## Rb2Bi4Se7 (space group P21/m)
r²SCAN+rVV10 results
magnetic moment per atom: 0.0 Bohr magnetons per atom

## Cs8Cd7In8WF48 (space group No. 8)
r2SCAN results
remark: the magnetic order is undecided
magnetic moment per atom: 0.0 Bohr magnetons per atom

## Rh5Pt (space group Cmmm)
r2SCAN results
magnetic moment per atom: 0.0 Bohr magnetons per atom

## Ge2Te3 (space group No. 162)
r2SCAN results
magnetic moment per atom: 0.0 Bohr magnetons per atom

## VIr2Al8 (space group No. 71)
r2SCAN results
magnetic moment per atom: 0.0 Bohr magnetons per atom

## Ca3Mg2Ni13 (space group No. 166)
r2SCAN results
magnetic moment per atom: 0.3 Bohr magnetons per atom

## Sn2P2S6 (space group R-3)
r²SCAN+rVV10 results
magnetic moment per atom: 0.0 Bohr magnetons per atom

## BiNi2SbO6 (space group No. 2)
r²SCAN+U+rVV10 results
magnetic moment per atom: 0.0 Bohr magnetons per atom

## Ag2CdGeSe3S (space group Cm)
HSE06+D3 results
magnetic moment per atom: 0.0 Bohr magnetons per atom

## CaCo2Si3 (space group No. 139)
r2SCAN results
magnetic moment per atom: 0.0 Bohr magnetons per atom

## RbCoNiAl9 (space group No. 187)
r2SCAN results
magnetic moment per atom: 0.0 Bohr magnetons per atom

## TaNb3Se2 (space group No. 12)
r²SCAN+rVV10 results
magnetic moment per atom: 0.0 Bohr magnetons per atom